Calculated properties

abstraction reaction RhCl3 + H → RhCl2 + HCl in the gas phase / ωB97X-D3(BJ) (remark: a ground state's spin is unsure) / activation entropy at 298 K and 1 bar (from separated reactants, quartet path): -83.2 J/(mol K) / zero-point contribution to the activation enthalpy (from separated reactants, quartet path): 13.6 kJ/mol
gas-phase oxidative insertion of Ir(cod)(acac) into SiH4 to form IrH(SiH3)(cod)(acac), acac: acetylacetonate, cod: 1,5-cyclooctadiene / ωB97X-D3(BJ) / entropy change from separated reactants to the transition state on the singlet potential energy surface at 298 K and 1 bar: -153.0 J/(mol K) / ΔE_ZPE (singlet TS minus separated reactants): 7.4 kJ/mol
homogeneous gas-phase protolytic reaction between In(CH3)3 and HI producing In(CH3)2I and CH4 / ωB97X-D3(BJ) / entropy change from separated reactants to the transition state on the singlet potential energy surface at 298 K and 1 bar: -150.2 J/(mol K) / ΔE_ZPE (singlet TS minus separated reactants): 2.3 kJ/mol
gas-phase conversion of TiF4 to Ti(SiH3)F3 via silylation by SiH4 with release of HF / ωB97X-D3(BJ) / entropy change from separated reactants to the transition state on the singlet potential energy surface at 298 K and 1 bar: -121.9 J/(mol K) / ΔE_ZPE (singlet TS minus separated reactants): -1.4 kJ/mol
gas-phase protolysis Rh(acac)3 + HI → Rh(acac)2I + Hacac, Hacac: acetylacetone (enol), acac: acetylacetonate / ωB97X-D3(BJ) / entropy change from separated reactants to the transition state on the singlet potential energy surface at 298 K and 1 bar: -143.7 J/(mol K) / ΔE_ZPE (singlet TS minus separated reactants): 14.0 kJ/mol
the gas-phase abstraction PtCl2(CO)2 + SiH3 → PtCl(CO)2 + SiH3Cl / ωB97X-D3(BJ) / Δ‡S at 298 K and 1 bar (doublet PES, referenced to separated reactants): -146.0 J/(mol K) / change in zero-point energy on going from the free reactants to the doublet transition state: 7.6 kJ/mol
gas-phase reaction Hf(CH3)2Cp2 + cyclo[CH2SiH2CH2SiH2] → Hf(CH2SiH2CH2SiH2(cyclo[CHCHCHCHCH]))(CH3)2Cp, second reactant: a molecular model of a carbosilane ring of two Si; surface modeled: a low-k organosilicate / ωB97X-D3(BJ) (remark: another of the model's groups binds in the highest saddle, which may lie too low) / entropy change from separated reactants to the transition state on the singlet potential energy surface at 298 K and 1 bar: -201.4 J/(mol K) / ΔE_ZPE (singlet TS minus separated reactants): 7.4 kJ/mol
the gas-phase silylation InCl3 + Si2H6 → In(SiH3)Cl2 + SiH3Cl / ωB97X-D3(BJ) / entropy change from separated reactants to the transition state on the singlet potential energy surface at 298 K and 1 bar: -158.0 J/(mol K) / ΔE_ZPE (singlet TS minus separated reactants): 6.6 kJ/mol
the gas-phase oxidative addition CuCp + Si2H6 → Cu(SiH3)2Cp / ωB97X-D3(BJ) / entropy change from separated reactants to the transition state on the singlet potential energy surface at 298 K and 1 bar: -150.0 J/(mol K) / ΔE_ZPE (singlet TS minus separated reactants): 3.3 kJ/mol
protolytic ligand substitution of Rh(CH2CHCH2)3(g) with (CH3)3CNH2(g) that produces Rh((CH3)3CNH)(CH2CHCH2)2(g) and releases CH3CHCH2(g) / ωB97X-D3(BJ) / entropy change from separated reactants to the transition state on the singlet potential energy surface at 298 K and 1 bar: -201.9 J/(mol K) / ΔE_ZPE (singlet TS minus separated reactants): -4.9 kJ/mol
metathesis reaction TaBr5 + SiH2Cl2 → TaBr4Cl + SiH2BrCl in the gas phase / ωB97X-D3(BJ) / entropy change from separated reactants to the transition state on the singlet potential energy surface at 298 K and 1 bar: -177.0 J/(mol K) / ΔE_ZPE (singlet TS minus separated reactants): 2.9 kJ/mol
gas-phase protolysis Si(CH3)3(N(CH3)2) + HCl → SiCl(CH3)2(N(CH3)2) + CH4 / ωB97X-D3(BJ) / entropy change from separated reactants to the transition state on the singlet potential energy surface at 298 K and 1 bar: -161.9 J/(mol K) / ΔE_ZPE (singlet TS minus separated reactants): 9.7 kJ/mol
metathesis reaction MoOCl3 + SiH2I2 → MoOCl2I + SiH2ClI in the gas phase / ωB97X-D3(BJ) / Δ‡S at 298 K and 1 bar (doublet PES, referenced to separated reactants): -200.5 J/(mol K) / change in zero-point energy on going from the free reactants to the doublet transition state: 4.7 kJ/mol
gas-phase reaction Hf(N(CH3)2)3Cp + SiH3OH → Hf(N(CH3)2)2(OSiH3)Cp + HN(CH3)2, second reactant: a molecular model of a lone silanol, in its smallest model; surface modeled: silica / ωB97X-D3(BJ) / entropy change from separated reactants to the transition state on the singlet potential energy surface at 298 K and 1 bar: -202.9 J/(mol K) / ΔE_ZPE (singlet TS minus separated reactants): 7.8 kJ/mol
metathesis reaction IrCl(CO)3 + Zn(C2H5)2 → Ir(C2H5)(CO)3 + Zn(C2H5)Cl in the gas phase / ωB97X-D3(BJ) / entropy change from separated reactants to the transition state on the singlet potential energy surface at 298 K and 1 bar: -194.1 J/(mol K) / ΔE_ZPE (singlet TS minus separated reactants): 2.3 kJ/mol
addition reaction MoO2Cl2 + HCl → MoO(OH)Cl3 in the gas phase / ωB97X-D3(BJ) / entropy change from separated reactants to the transition state on the singlet potential energy surface at 298 K and 1 bar: -145.3 J/(mol K) / ΔE_ZPE (singlet TS minus separated reactants): 1.0 kJ/mol
gas-phase silylation InCp + SiH4 → In(SiH3) + CpH / ωB97X-D3(BJ) / entropy change from separated reactants to the transition state on the singlet potential energy surface at 298 K and 1 bar: -109.8 J/(mol K) / ΔE_ZPE (singlet TS minus separated reactants): -7.4 kJ/mol
homogeneous gas-phase protolytic reaction between MoO2F2 and N2H4 producing MoO2(NH2NH)F and HF / ωB97X-D3(BJ) / entropy change from separated reactants to the transition state on the singlet potential energy surface at 298 K and 1 bar: -173.2 J/(mol K) / ΔE_ZPE (singlet TS minus separated reactants): -3.9 kJ/mol
abstraction reaction YCl3 + H → YCl2 + HCl in the gas phase / ωB97X-D3(BJ) / Δ‡S at 298 K and 1 bar (doublet PES, referenced to separated reactants): -71.6 J/(mol K) / change in zero-point energy on going from the free reactants to the doublet transition state: 16.5 kJ/mol
gas-phase oxygen atom transfer reaction RhCl(PF3) + N2O → RhOCl(PF3) + N2 / ωB97X-D3(BJ) / entropy of activation at 298 K and 1 bar relative to the separated reactants on the triplet path: -138.7 J/(mol K) / ΔZPE‡ relative to separated reactants (triplet path): -3.8 kJ/mol
the gas-phase silylation AlF3 + SiH2Cl2 → Al(SiHCl2)F2 + HF / ωB97X-D3(BJ) / entropy change from separated reactants to the transition state on the singlet potential energy surface at 298 K and 1 bar: -146.9 J/(mol K) / ΔE_ZPE (singlet TS minus separated reactants): -0.7 kJ/mol
gas-phase reaction Al(CH3)3 + Si(OH)(NH2)3 → Al(OSi(NH2)3)(CH3)2 + CH4, second reactant: a molecular model of a silanol on nitride; surface modeled: silicon nitride / ωB97X-D3(BJ) / entropy change from separated reactants to the transition state on the singlet potential energy surface at 298 K and 1 bar: -182.2 J/(mol K) / ΔE_ZPE (singlet TS minus separated reactants): -2.8 kJ/mol
abstraction reaction CuI(g) + CH3(g) → Cu(g) + CH3I(g) / ωB97X-D3(BJ) / Δ‡S at 298 K and 1 bar (doublet PES, referenced to separated reactants): -127.9 J/(mol K) / change in zero-point energy on going from the free reactants to the doublet transition state: 10.1 kJ/mol
the gas-phase reaction Ru(chd)(CO)2 + Si(NH2)(OSiH3)3 → RuH(NHSi(OSiH3)3)(chd)(CO)2, second reactant: a molecular model of an amino group on oxide; surface modeled: silicon oxynitride; chd: 1,3-cyclohexadiene / ωB97X-D3(BJ) / entropy change from separated reactants to the transition state on the singlet potential energy surface at 298 K and 1 bar: -221.7 J/(mol K) / ΔE_ZPE (singlet TS minus separated reactants): -5.7 kJ/mol